Computed values

MoV9 (C2/m); MACE-MPA-0 (machine-learned potential); shear modulus (Hill average): 32.17 GPa; Young's modulus (Hill average): 91.39 GPa; Poisson's ratio (Hill average): 0.420; longitudinal speed of sound in a polycrystal: 5.873 km/s; transverse speed of sound in a polycrystal: 2.175 km/s; elastic Debye temperature: 308.4 K
HfCu2Se3 (C2/m); MACE-MPA-0 (machine-learned potential); shear modulus (Hill average): 19.97 GPa; Young's modulus (Hill average): 51.65 GPa; Poisson's ratio (Hill average): 0.293; longitudinal speed of sound in a polycrystal: 3.130 km/s; transverse speed of sound in a polycrystal: 1.693 km/s; elastic Debye temperature: 202.1 K
Ba2Zn2SiSn (P-6m2); PET-OMAD-S (machine-learned potential); shear modulus (Hill average): 27.16 GPa; Young's modulus (Hill average): 66.66 GPa; elastic constant C11: 87.91 GPa; elastic constant C12: 25.08 GPa; elastic constant C13: 23.73 GPa; elastic constant C33: 54.69 GPa
Au3Ba6As2P (Immm); PET-OMat-S+D3(BJ) (machine-learned potential); shear modulus (Hill average): 21.21 GPa; Young's modulus (Hill average): 53.76 GPa; highest zone-centre vibration of the computed cell: 164.3 cm⁻¹; energy of mixing from Ba2AuP and Ba2AuAs in the Fm-3m structure: -0.423 meV/atom; Poisson's ratio (Hill average): 0.267; longitudinal speed of sound in a polycrystal: 3.052 km/s
Ba3Cu6SiGe2 (C2/m); SevenNet-l3i5 (machine-learned potential); shear modulus (Hill average): 20.82 GPa; Young's modulus (Hill average): 55.52 GPa; highest zone-centre vibration of the computed cell: 326.7 cm⁻¹; energy of mixing from BaCu2Si and BaCu2Ge in the R-3m structure: -1.685 meV/atom; Poisson's ratio (Hill average): 0.333; longitudinal speed of sound in a polycrystal: 3.717 km/s
Zn2Cd2La4SbP3O4 (Fmm2); MACE-MPA-0 (machine-learned potential); shear modulus (Hill average): 31.85 GPa; Young's modulus (Hill average): 82.91 GPa; highest zone-centre vibration of the computed cell: 479.6 cm⁻¹; energy of mixing from La2CdZnSb2O2 and La2CdZnP2O2 in the P-4m2 structure: 11.73 meV/atom; Poisson's ratio (Hill average): 0.301; longitudinal speed of sound in a polycrystal: 4.249 km/s
Cu2ZnCl4 (I-42m); PET-OMat-S (machine-learned potential); shear modulus (Hill average): 9.78 GPa; Young's modulus (Hill average): 25.61 GPa; elastic constant C11: 28.66 GPa; elastic constant C12: 16.52 GPa; elastic constant C13: 19.86 GPa; elastic constant C33: 33.25 GPa
Al3GaP2As2 (Amm2); LC-ωPBE; shear modulus (Hill average): 54.63 GPa; Young's modulus (Hill average): 137.9 GPa; Poisson's ratio (Hill average): 0.263; Vickers hardness (empirical estimate): 8.249 GPa; longitudinal speed of sound in a polycrystal: 6.871 km/s; transverse speed of sound in a polycrystal: 3.898 km/s